DFT results

Calculations on Ga$_{2}$AlP$_{2}$As (P3m1) with DFT (PBE) (remark: without LO-TO splitting) yield a highest zone-center phonon of 419 cm-1.
Calculations on NiPtMn$_{2}$ (I4/mmm) with DFT (PBEsol) (remark: not the ground state) yield a density of states within about 0.4 eV of the Fermi level of 0.599 states/eV per atom, a spin polarisation near the Fermi level of -17.21 % and a largest spin moment on one atom of 3.672 μB.
Calculations on the (11$\bar{2}$0) CoPd surface (R$\bar{3}$m) (8.0 Å film) with PET-OMat-S (machine-learned potential) yield a surface energy of 1.68 J/m2.
Calculations on a neutral lead vacancy in α-PbO$_{2}$ (24-atom cell, Pb-rich) with SevenNet-l3i5 (machine-learned potential) yield a formation energy of 8.91 eV.
With DFT-LDA, we obtain for nitrogen-site sulfur (site 5 of 6) in AlBN$_{2}$ (Cm) (1 in 18) (remark: doubtful) a net spin moment of the cell of 0.003 μB and a largest spin moment on one atom of 0.000 μB.
With DFT (PBE), we obtain for the (11-20) surface of Ga3PAsSb (P3m1) (8.1 Å film) an electron affinity of 3.85 eV.
With DFT-LDA, we obtain for Sn$_{2}$Ge$_{2}$AsS$_{2}$Cl (Pm) an energy of mixing from Sn4AsS2Cl and Ge4AsS2Cl in the Pm structure of 4.143 meV/atom.
Calculations on KNaSbNbO$_{6}$ (F$\bar{4}$3m) with DFT (r2SCAN) (remark: doubtful: it includes the strain energy of another functional's geometry) yield a formation energy of -2.26 eV/atom.